Calculated properties

r2SCAN run on Zn_Al at the Σ3 (111)[1-10] STGB in CsCl-type IrAl, substituted for Al where the boundary is most open, one solute atom per 0.62 nm² of grain boundary (remark: not checked against measurements) finished: segregation energy from a substitutional site in bulk IrAl (negative if bound) = 0.25 eV